DFT results

When NaPb2SbTe4 (Cmmm) is calculated with derived from perturbation theory for the dielectric response (r2SCAN), the largest principal refractive index is 4.50 and the mean Born charge of Sb is 5.27 e.

We ran r²SCAN on InBi (indium bismuthide) (P4/nmm) and found that its resistivity at 300 K of a square wire 8 nm wide in r2SCAN is 65.8 μΩ cm.